According to LDA, Co4 Mo3 Ni5 (P4/mmm) has a N(E) within ~0.4 eV of EF of 1.288 states/eV per atom.